Simulation summary

Formula & Functional & Work of separation W$_{sep}$ [J m-2] & Shortest interatomic distance across the interface [angstrom] & Interfacial dipole [eV] \\
\hline
hexagonal MoS$_2$(0001) covered by orthorhombic KAuO$_2$(001) & r2SCAN+rVV10 & 0.267 & 3.19 & -2.41 \\
monoclinic Gd$_3$BiO$_3$(001) covered by trigonal SnSe$_2$(0001) & r2SCAN+rVV10 & 1.04 & 2.97 & 2.68 \\